When the reaction Si-N + HF → Si-F + H-N of one molecule with one Si-N bond in SiBCN (amorphous, 8 at% H, model formula Si28B24N54C8H10) (one representative 1.67 Å bond, attacked Si coordinated by 3 N and 1 C, leaving N by 3 Si at 124° and 140° to that bond) is calculated with r2SCAN+rVV10 (remark: this method missed its lab check on reaction energies; the glass is a bond-switching model; other bonds change too; this glass's gap and easiest reactions may be those of defects; the molecule falls apart with no barrier; the attacked bond doesn't fully break), the product-state energy with the free molecule plus empty glass as the zero of energy (negative = more stable) is 0.16 eV.